tetragonal ordered Cd0.2Zn0.8S [No. 119], under biaxial strain of +1% in the (110) plane | Stillinger-Weber (force field) | cell volume per atom: 20.9 Å3/atom
trigonal InGaNAs [No. 156] | PBE (remark: doubtful) | C44: 22.45 GPa | VRH Poisson's ratio: 0.357 | polycrystalline P-wave velocity: 4.095 km s⁻¹ | transverse elastic wave velocity in the polycrystal: 1.932 km s⁻¹ | ΘD (elastic): 239.4 K